Computed values

Within SevenNet-0 (machine-learned potential), GaBSb2 in C2/m (remark: without LO-TO splitting) is found to have an ω_max(Γ) of 423 cm⁻¹. Within DFT-PBEsol, ordered Hf0.75Zr0.25Se2 in P-42m is found to have a ρ of 7.579 g/cc, a mean nearest-neighbour distance of 2.639 angstrom, an a of 6.468 angstrom, a length of lattice vector c of 6.591 angstrom and a Se-site bond distance averaged over the first neighbor shell of 3.037 angstrom. Within LAK, Sc2GaAlN4 in P3m1 (remark: doubtful: it includes the strain energy of another functional's geometry) is found to have an E_f of -1.41 eV/atom. ZrHfO4 in P21212 was studied in MS2 (remark: doubtful), where its hole effective mass (harmonic mean over directions) equals 2.648 m_0. A sheet of TeI (-0.75% biaxial strain in its plane) was studied in PBE+D3, where its me* equals 0.21 m_0. VZr2N3 in P-3m1 was studied in LAK (remark: doubtful: it includes the strain energy of another functional's geometry), where its E_f equals -1.52 eV/atom. Within DFT-PBEsol, rock-salt HfN in Fm-3m is found to have a DOS within ~0.2 eV of EF of 0.298 states/eV per atom and a ΔE relative to P63/mmc of -29.40 meV per atom. Within DFT-PBEsol, YRh2Ge2 in I4/mmm is found to have an E_f of -0.93 eV/atom. AlB2N2P in P3m1 was studied in DFT-PBEsol, where its average volume per atom equals 9.4 Å³/atom. CoCuSbP in P3m1 (+2% biaxial strain in the (11-20) plane) was studied in WC, where its DOS within ~0.2 eV of EF equals 0.545 states/eV per atom and its mean magnitude of the group velocity on the Fermi surface equals 4.912 10⁵ m/s. Within HSE06@PBE, Al3P2As in P3m1 (+0.5% uniaxial strain along [0001]) is found to have a theoretical electronic band gap of 2.26 eV. Within DFT (LDA), TaNbO4 in Cmmm is found to have a DOS within ~0.2 eV of EF of 0.465 states/eV per atom. In experiments on unstrained GeTe (R3m), the optical gap is 0.8 eV (crystalline, approximate absorption edge, probably Burstein-shifted above the true gap). Within HSE03, α-GeTe in R3m ((11-20)-plane biaxial strain: -0.8%) is found to have a theoretical electronic band gap of 0.43 eV. CoPd2Si6 in I4/mmm was studied in DFT-r2SCAN, where its theoretical electronic band gap equals 0.00 eV. Within WC, HfSnGeSi3N8 in Pm (at 6 GPa) is found to have a me* of 0.43 m_0. Mn6IrFeN2 in Fm-3m was studied in DFT-PBE, where its DOS within ~0.2 eV of EF equals 1.252 states/eV per atom, its spin polarization P close to the Fermi level equals 9.37 % and its largest atomic spin magnetic moment equals 2.807 μB. When unstrained WSe2 (P63/mmc) is measured, the band gap is 1.2 eV (indirect). 2H-WSe2 in P63/mmc (-1.5% biaxial strain in the (0001) plane) was studied in revPBE, where its theoretical electronic band gap equals 0.93 eV. MgCu2 in I4/mmm was studied in DFT-PBE (remark: doubtful), where its length of lattice vector c equals 8.871 angstrom. Zr3Si3N8 in Pm was studied in MACE-MPA-0+D3(BJ) (machine-learned potential) (remark: without LO-TO splitting), where its ω_max(Γ) equals 792 cm⁻¹. Within PET-OMat-S (machine-learned potential), Ga4PAs2Sb in Pm (remark: without LO-TO splitting) is found to have an ω_max(Γ) of 321 cm⁻¹. MoSiC2 in P3m1 (+4.5% biaxial strain in the (11-20) plane, other dimensions held) was studied in DFT (LDA), where its DOS within ~0.4 eV of EF equals 0.473 states/eV per atom. Within optB88-vdW, NbTi3Si4 in Pmmm (remark: doubtful: it includes the strain energy of another functional's geometry) is found to have an E_f of -0.40 eV/atom. Cd3Zn3S4Se2 in P3m1 was studied in Stillinger-Weber (force field), where its bulk modulus K equals 72 GPa. Within AM05, BaNi2GeSn in I4mm (uniaxial [110] strain of +1%) is found to have a DOS within ~0.2 eV of EF of 0.675 states/eV per atom.